| Crystal | Symmetry | Case | Theory | Remark | Softest optical mode frequency at q = 0 (negative if unstable) [cm-1] |
|---|---|---|---|---|---|
| U2Ru3Al | P63/mmc, No. 194 | - | SevenNet-0 (machine-learned potential) | doubtful: it relaxed to a cell whose proportions differ from the given one's by over 8% | -79.75 |
| montroydite (HgO) | Pnma, No. 62 | +1.5% [100] uniaxial strain | PET-OMat-S+D3(BJ) (machine-learned potential) | - | 40.47 |
| ZnHg3S2Se2 | Fmm2, No. 42 | - | GGA-PBEsol | - | 24.61 |
| YLuIn2Al4 | P4/mmm, No. 123 | - | HSE | - | 82.20 |
| Cd3NbAu4 | P4/mmm, No. 123 | - | PET-MAD-S 1.6 (machine-learned potential) | - | 30.36 |
| Ca6SnSiO2 | P4/mmm | - | SevenNet-l3i5 (machine-learned potential) | - | 54.45 |
| Pb4CdTe5 | C2/m, No. 12 | - | GFN1-xTB (tight binding) | - | 52.58 |
| Mn3Fe3Co2Ni2 | P4mm, No. 99 | - | MEAM (force field) | - | 50.41 |
| RuFeO3 | R3c, No. 161 | - | CHGNet 0.3.0 (machine-learned potential) | doubtful: it relaxed to a cell whose proportions differ from the given one's by over 8% | 121.7 |
| U2OsC2 | I4/mmm, No. 139 | ε_biax = +3.6% in the (001) plane, all other strains zero | PET-OMat-S (machine-learned potential) | - | 90.66 |
| RhCo2Ir2Al5 | P4/mmm, No. 123 | - | MACE-MPA-0 (machine-learned potential) | - | 71.51 |
| La2Cu3Sn6 | I4mm, No. 107 | - | PET-OMat-S (machine-learned potential) | - | 16.78 |
| Li4MnVAs3O12 | P1, No. 1 | - | GGA-PBEsol | - | 63.51 |
| LaMn2SiGeC | P4mm, No. 99 | - | PET-OMat-S (machine-learned potential) | - | 150.3 |
| Zr3Ti3Sn2Ge | P-62m, No. 189 | - | GGA-PBEsol | - | 110.8 |
| MgErIr4 | F-43m, No. 216 | - | MACE-MPA-0 (machine-learned potential) | - | 47.25 |
| TaCoPt2Al4 | P4/mmm, No. 123 | - | MACE-MPA-0 (machine-learned potential) | - | -26.08 |
| Ti2VPd12 | I4/m, No. 87 | - | SevenNet-0 (machine-learned potential) | - | 65.84 |
| Cs4MgCdPb2 | C2/m, No. 12 | - | GGA-PBEsol | - | 29.47 |
| CO2 | P42/mnm, No. 136 | at p = 1.5 GPa | HSE06+D3 | - | 107.0 |
| Cd3MgS2Te2 | R3m, No. 160 | - | GGA-PBEsol | - | 24.63 |
| Ti2W5 | C2/m | - | EAM (force field) | - | 108.8 |
| Mg2N | R-3m, No. 166 | - | rVV10 | - | 265.7 |
| rock-salt TlCl | Fm-3m, No. 225 | ε_biax = -2% in the (110) plane | HSE | - | 62.25 |
| Sr2AgAuO4 | C2/m, No. 12 | - | GGA-PBEsol | - | 67.22 |
| MgGeTe2 | P4/mmm, No. 123 | - | PET-OMAD-S (machine-learned potential) | - | -52.87 |
| Pb4SSe2Te | P4mm, No. 99 | - | PET-MAD-S 1.6 (machine-learned potential) | - | -70.71 |
| Hf3Zr3CoSb2 | P-62m, No. 189 | - | PET-OMat-S (machine-learned potential) | - | 82.40 |
| Zr8C4O | P-4m2, No. 115 | - | SevenNet-0 (machine-learned potential) | - | 88.99 |
| CsKNaYCl6 | F-43m, No. 216 | - | LDA | - | -58.38 |
| Cs2Au2HfSe4 | C222 | - | GGA-PBEsol | - | 27.42 |
| Mg4Sn3GeAs8 | P1, No. 1 | - | PET-MAD-S 1.6 (machine-learned potential) | - | 49.69 |